Within r²SCAN, CoPbSi (space group F-43m) is found to have a volume of 17.5 Å³/atom. Within r²SCAN, NaMgBO3 (space group P6_3/mmc) is found to have a calculated least direct gap of 4.00 eV. Within derived from AMSET without the carriers' screening of phonons (r2SCAN's bands fitted to HSE06's, with spin-orbit coupling), and from the phonons' Boltzmann equation (r2SCAN), Ca6Sn2NF (space group Fm-3m) is found to have a peak figure of merit with electrons at 600 K for the lattice scaled from 300 K of 0.385. Ca2HoBiMn4O12 (space group Pm) was studied in r²SCAN, where its formation energy equals -2.51 eV/atom.